Simulation summary

With r²SCAN+rVV10, we obtain for a full inhibitor layer of (dimethylamino)trimethylsilane (bound by SiMe3(NMe2) → SiC5H14N* + ½ H2) on bare Mo(110) (1.54 nm² cell, 2.0 molecules per nm²) a mean length of the C-Mo bonds to the surface of 2.36 Å, a mean length of the N-Mo bonds to the surface of 2.44 Å, a mean Bader charge of a molecule's largest adsorbed fragment of -0.69 e and a change in the cell's dipole moment from the uninhibited surface (positive if its positive end points outward) of 1.62 e Å.